When an isolated pair of neutral Fe and Ni atoms (lowest electronic state found, relative to the separate atoms) is calculated with scalar-relativistic r2SCAN (remark: not checked against measurements), the interaction energy (1.2 Å apart) is 22.73 eV, the interaction energy (1.3 Å apart) is 12.88 eV, the interaction energy (1.4 Å apart) is 6.773 eV, the interaction energy (1.5 Å apart) is 2.997 eV, the interaction energy (1.6 Å apart) is 0.693 eV and the interaction energy (1.8 Å apart) is -1.425 eV.
We ran scalar-relativistic r2SCAN on an isolated pair of neutral Co and As atoms (lowest electronic state found, relative to the separate atoms) (remark: not checked against measurements; r2SCAN's free Co atom has a configuration that isn't the lowest in CCSD(T)) and found that its interaction energy (0.9 Å apart) is 164.0 eV, its interaction energy (1 Å apart) is 97.32 eV, its interaction energy (1.1 Å apart) is 58.70 eV, its interaction energy (1.2 Å apart) is 35.45 eV, its interaction energy (1.3 Å apart) is 21.00 eV and its interaction energy (1.4 Å apart) is 11.94 eV.
When an isolated pair of neutral Ni and Lu atoms (lowest electronic state found, relative to the separate atoms) is calculated with scalar-relativistic ωB97M-V (remark: not checked against measurements), the interaction energy (1.3 Å apart) is 26.60 eV, the interaction energy (1.4 Å apart) is 15.03 eV, the interaction energy (1.5 Å apart) is 8.057 eV, the interaction energy (1.6 Å apart) is 3.883 eV, the interaction energy (1.8 Å apart) is -0.080 eV and the interaction energy (2 Å apart) is -1.401 eV.
When an isolated pair of neutral Ag and Hf atoms (lowest electronic state found, relative to the separate atoms) is calculated with scalar-relativistic MP2 (remark: not checked against measurements; lacks spin-orbit coupling, which matters here), the interaction energy (1.8 Å apart) is 5.570 eV, the interaction energy (2 Å apart) is 1.583 eV, the interaction energy (2.2 Å apart) is -0.167 eV and the interaction energy (2.4 Å apart) is -0.944 eV.
We ran scalar-relativistic ωB97M-V on an isolated pair of neutral Kr and Ir atoms (lowest electronic state found, relative to the separate atoms) (remark: not checked against measurements; lacks spin-orbit coupling, which matters here) and found that its interaction energy (1.1 Å apart) is 143.4 eV, its interaction energy (1.2 Å apart) is 91.24 eV, its interaction energy (1.3 Å apart) is 58.58 eV, its interaction energy (1.4 Å apart) is 37.77 eV, its interaction energy (1.5 Å apart) is 24.36 eV and its interaction energy (1.6 Å apart) is 15.67 eV.
When a pair of neutral Mg and Kr atoms in vacuum (lowest-lying state found, measured from the free-atom dissociation limit) is calculated with scalar-relativistic CCSD(T) (remark: not checked against measurements), the interaction energy (0.5 Å apart) is 908.3 eV, the interaction energy (0.6 Å apart) is 530.5 eV, the interaction energy (0.7 Å apart) is 312.6 eV, the interaction energy (0.8 Å apart) is 193.8 eV, the interaction energy (0.9 Å apart) is 127.5 eV and the interaction energy (1 Å apart) is 88.00 eV.
We ran scalar-relativistic ωB97M-V on a single gas-phase pair of neutral La atoms (lowest-lying state found, measured from the free-atom dissociation limit) (remark: not checked against measurements) and found that its interaction energy (0.35 Å apart) is 11121.7 eV, its interaction energy (0.4 Å apart) is 7654.4 eV, its interaction energy (0.45 Å apart) is 5427.4 eV, its interaction energy (0.5 Å apart) is 3829.2 eV, its interaction energy (0.6 Å apart) is 2087.4 eV and its interaction energy (0.7 Å apart) is 1256.4 eV.
We ran scalar-relativistic ωB97M-V on a pair of neutral In and La atoms in vacuum (lowest-lying state found, measured from the free-atom dissociation limit) (remark: not checked against measurements) and found that its interaction energy (0.8 Å apart) is 745.4 eV, its interaction energy (0.9 Å apart) is 469.5 eV, its interaction energy (1 Å apart) is 297.6 eV, its interaction energy (1.1 Å apart) is 193.0 eV, its interaction energy (1.2 Å apart) is 129.0 eV and its interaction energy (1.3 Å apart) is 88.46 eV.